Calculated properties

crystal; system; theory; remark; result
pristine monoclinic HfO2(-111); "C atom (bonded to H and 2 C; one of 4 alike) of intact adsorbed benzotriazole, coverage 0.76 per nm²"; HSE06 ΔSCF on r2SCAN+rVV10 geometries; "its lab check passed, but had no case like this; at best metastable, as a reacted form is lower; less sure, as electrons probably drifted into a level that the hole pulls down"; C 1s binding energy (referenced to the vacuum level of the adsorbate-free surface, calibrated to one measured line) 290.96 eV
α-cristobalite SiO2(101) surface with 4.9 single silanol groups per nm²; "C atom (bonded to 3 H and C; one of 2 alike) of intact adsorbed InMe2(OiPr), coverage 0.61 per nm²"; HSE06 ΔSCF on r2SCAN+rVV10 geometries; "its lab check passed, but had no case like this; at best metastable, as a reacted form is lower"; C 1s binding energy (referenced to the vacuum level of the adsorbate-free surface, calibrated to one measured line) 290.13 eV
NH2/NH-terminated β-Si3N4(0001) with 6.0 NH2 nm⁻² and 6.0 NH nm⁻²; "C atom (in a molecule with no bond to the surface; bonded to N and 2 C; C-N 1.37 Å, C-C 1.40 to 1.41 Å) of intact adsorbed benzotriazole, coverage 0.67 per nm²"; HSE06 ΔSCF on r2SCAN+rVV10 geometries; its lab check passed, but had no case like this; C 1s binding energy (referenced to the vacuum level of the adsorbate-free surface, calibrated to one measured line) 289.68 eV
clean (111) surface of palladium; "C atom (bonded to O and 2 C, and to Pd of the surface; C-O 1.34 Å, C-C 1.43 to 1.49 Å, C-surface Pd 2.23 Å) of intact adsorbed acetylacetone (enol), coverage 0.95 per nm²"; r2SCAN ΔSCF on r2SCAN+rVV10 geometries; its lab check passed, but had no case like this; C 1s binding energy (referenced to the Fermi level, calibrated to one measured line) 285.82 eV
clean (110) surface of tantalum; "C atom (in C2H5Ga; bonded to 3 H and C) of reacted GaEt3 (split into C2H5Ga (on Ta), C2H5 (on Ta), C2H4 (on Ta) and H (on Ta)), coverage 0.81 per nm²"; RPBE ΔSCF on r2SCAN+rVV10 geometries; "its lab check passed, but had no case like this; other products may be lower; the hole is probably overscreened in this small cell; a charge-transfer final state, so the main line may lie higher"; C 1s binding energy (referenced to the Fermi level, calibrated to one measured line) 284.95 eV
clean (111) surface of iridium; "C atom (bonded to H, 2 C and Ru; C-C 1.42 to 1.44 Å, C-Ru 2.24 Å; one of 5 alike) of intact adsorbed RuCp2, coverage 0.98 per nm²"; RPBE ΔSCF on r2SCAN+rVV10 geometries; "its lab check passed, but had no case like this; partly dissociated, with a bond stretched by over 18%; at best metastable, as a reacted form is lower; a charge-transfer final state, so the main line may lie higher"; C 1s binding energy (referenced to the Fermi level, calibrated to one measured line) 284.56 eV
bare Si0.5Ge0.5(100) slab with surface dimers buckled in a p(2 × 2) pattern; "C atom (in C2H5; bonded to 2 H and C, and to Si of the surface) of reacted ZnEt2 (split into C2H5Zn (on Ge) and C2H5 (on Si)), coverage 0.82 per nm²"; PBEsol ΔSCF on r2SCAN+rVV10 geometries; "its lab check passed, but had no case like this; one random arrangement of the alloy; other products may be lower"; C 1s binding energy (referenced to the vacuum level of the adsorbate-free surface, calibrated to one measured line) 288.89 eV
O(2×1)/Mo(110) with threefold-hollow adsorption at θ_O = 0.5; "C atom (in C6H14N; bonded to H, N and 2 C; C-N 1.49 Å, C-C 1.53 to 1.54 Å) of the adsorbed product of the step SiH3(NiPr2) → SiH3* + NiPr2*, coverage 0.89 per nm²"; r2SCAN ΔSCF on r2SCAN+rVV10 geometries; "its lab check passed, but had no case like this; the product may have lower forms"; C 1s binding energy (referenced to the Fermi level, calibrated to one measured line) 285.19 eV
pristine (010) facet of β-phase Ga2O3; "C atom (in C2H6Al; bonded to 3 H and Al) of reacted AlMe3 (split into C2H6Al (on Ga and O) and CH3 (on Ga)), coverage 0.73 per nm²"; r2SCAN ΔSCF on r2SCAN+rVV10 geometries; "its lab check passed, but had no case like this; the surface is metastable, as it has a lower form; other products may be lower"; C 1s binding energy (referenced to the vacuum level of the adsorbate-free surface, calibrated to one measured line) 289.46 eV
bare α-Al2O3(1-102); "C atom (in C5H7O2; bonded to 3 H and C; one of 2 alike) of reacted acetylacetone (enol) (split into C5H7O2 (on Al) and H (on O)), coverage 0.82 per nm²"; r2SCAN ΔSCF on r2SCAN+rVV10 geometries; other products may be lower; C 1s binding energy (referenced to the vacuum level of the adsorbate-free surface, calibrated to one measured line) 290.42 eV
Si(100)-(2×1) with the dangling bond of every dimer atom saturated by one Cl; "C atom (in CH2; bonded to 2 H, and to 2 Si of the surface) of reacted CH2 (inserted into a surface Si-Si bond), coverage 0.85 per nm²"; r2SCAN ΔSCF on r2SCAN+rVV10 geometries; other products may be lower; C 1s binding energy (referenced to the vacuum level of the adsorbate-free surface, calibrated to one measured line) 289.08 eV
clean (100) surface of copper; "C atom (bonded to 3 H and N; one of 4 alike) of intact adsorbed SiMe2(NMe2)2, coverage 0.99 per nm²"; RPBE ΔSCF on r2SCAN+rVV10 geometries; "its lab check passed, but had no case like this; the hole is probably overscreened in this small cell"; C 1s binding energy (referenced to the Fermi level, calibrated to one measured line) 285.98 eV
bare Rh(111); C atom (bonded to 3 H and N) of intact adsorbed HNEtMe, coverage 1.01 per nm²; r2SCAN ΔSCF on r2SCAN+rVV10 geometries; its lab check passed, but had no case like this; C 1s binding energy (referenced to the Fermi level, calibrated to one measured line) 285.58 eV
clean (110) surface of tungsten; "C atom (in CH3; bonded to 3 H, and to 3 W of the surface; one of 2 alike) of the adsorbed product of the step AlMe2* → AlMe* + Me* (earlier: AlMe3 monomer dissociates at its bond to Me), coverage 0.88 per nm²"; PBEsol ΔSCF on r2SCAN+rVV10 geometries; "its lab check passed, but had no case like this; the product may have lower forms"; C 1s binding energy (referenced to the Fermi level, calibrated to one measured line) 284.56 eV
amorphous InGaZnO4 surface with OH at an areal density of 6.9 nm⁻²; "C atom (in C4H12N2Sn; bonded to 3 H and N; one of 4 alike) of the adsorbed product of the step O-H* + O-Sn(NMe2)3* → (O)2Sn(NMe2)2* + HNMe2 (earlier: Sn(NMe2)4 binds at O-H and loses NMe2 as HNMe2), coverage 0.86 per nm²"; HSE06 ΔSCF on r2SCAN+rVV10 geometries; "its lab check passed, but had no case like this; one small patch, and a learned potential made the glass; the surface is metastable, as it has a lower form; the product may have lower forms"; C 1s binding energy (referenced to the vacuum level of the adsorbate-free surface, calibrated to one measured line) 289.99 eV
bare TiN(100); "C atom (in C2H5; bonded to 2 H and C, and to Ti of the surface) of the adsorbed product of the step ZnEt2 → ZnEt* + Et*, coverage 0.86 per nm²"; r2SCAN ΔSCF on r2SCAN+rVV10 geometries; "its lab check passed, but had no case like this; the product may have lower forms"; C 1s binding energy (referenced to the Fermi level, calibrated to one measured line) 283.24 eV
clean anatase TiO2(101); "C atom (bonded to O and W; one of 6 alike) of intact adsorbed W(CO)6, coverage 0.86 per nm²"; PBEsol ΔSCF on r2SCAN+rVV10 geometries; its lab check passed, but had no case like this; C 1s binding energy (referenced to the vacuum level of the adsorbate-free surface, calibrated to one measured line) 293.12 eV
Ge(100)-(2×1) with the dangling bond of every dimer atom saturated by one H; "C atom (in C2H5Zn; bonded to 3 H and C) of the adsorbed product of the step Ge-H* + ZnEt2 → Ge-ZnEt* + C2H6, coverage 0.78 per nm²"; HSE06 ΔSCF on r2SCAN+rVV10 geometries; "its lab check passed, but had no case like this; the product may have lower forms"; C 1s binding energy (referenced to the vacuum level of the adsorbate-free surface, calibrated to one measured line) 289.24 eV
pristine monoclinic ZrO2(-111); C atom (bonded to 2 O and C, and to O of the surface) of intact adsorbed EtCOOH, coverage 0.75 per nm²; HSE06 ΔSCF on r2SCAN+rVV10 geometries; "its lab check passed, but had no case like this; at best metastable, as a reacted form is lower; a bond of the surface opens"; C 1s binding energy (referenced to the vacuum level of the adsorbate-free surface, calibrated to one measured line) 294.27 eV
clean (0001) surface of titanium; "C atom (in C2H5O; bonded to 3 H and C) of reacted EtOH (split into C2H5O (on Ti) and H (on Ti)), coverage 0.84 per nm²"; RPBE ΔSCF on r2SCAN+rVV10 geometries; "its lab check passed, but had no case like this; other products may be lower"; C 1s binding energy (referenced to the Fermi level, calibrated to one measured line) 285.22 eV
H/Ru(0001) (1 ML, fcc hollow); "C atom (in C8H21HfO4; bonded to 3 H and C; C-C 1.51 Å) of reacted Hf(OEt)4 (turned into C8H21HfO4 (with H from the slab, on Ru)), coverage 0.63 per nm²"; PBEsol ΔSCF on r2SCAN+rVV10 geometries; "its lab check passed, but had no case like this; other products may be lower; the hole is probably overscreened in this small cell"; C 1s binding energy (referenced to the Fermi level, calibrated to one measured line) 285.35 eV
amorphous Ta2O5 with 4.7 OH per nm²; "C atom (bonded to 3 H and N; one of 2 alike) of intact adsorbed SiMe3(NMe2), coverage 0.79 per nm²"; r2SCAN ΔSCF on r2SCAN+rVV10 geometries; "its lab check passed, but had no case like this; one small patch, and a learned potential made the glass; the surface is metastable, as it has a lower form; at best metastable, as a reacted form is lower"; C 1s binding energy (referenced to the vacuum level of the adsorbate-free surface, calibrated to one measured line) 289.79 eV
clean (111) surface of platinum; "C atom (in C6H5CoO; bonded to H, 2 C and Co; one of 5 alike) of the adsorbed product of the step CoCp(CO)2 → Co(C5H5)(CO)* + CO*, coverage 0.94 per nm²"; PBEsol ΔSCF on r2SCAN+rVV10 geometries; "its lab check passed, but had no case like this; not fully relaxed in its magnetic state; the product may have lower forms"; C 1s binding energy (referenced to the Fermi level, calibrated to one measured line) 284.13 eV
MgO(111) after surface hydroxylation, with 13.1 OH/nm² in bridging positions; "C atom (in C5H7O2, which has no bond to the surface; bonded to 3 H and C; one of 2 alike) of reacted acetylacetone (enol) (split into C5H7O2 (with no bond to the surface) and H (on O)), coverage 1.09 per nm²"; r2SCAN ΔSCF on r2SCAN+rVV10 geometries; other products may be lower; C 1s binding energy (referenced to the vacuum level of the adsorbate-free surface, calibrated to one measured line) 288.65 eV